r²SCAN predicts that the W-decorated Σ19 (331)[1-10] symmetric tilt GB in face-centred cubic Cu (substituting for Cu, 0.9 solute atoms per nm²) has a nearest-neighbor W-Cu distance (shortest) of 2.56 angstrom, a tungsten solute charge by Bader partitioning of 0.58 e and a solute-induced expansion normal to the boundary (relative to the clean boundary) of 0.02 angstrom.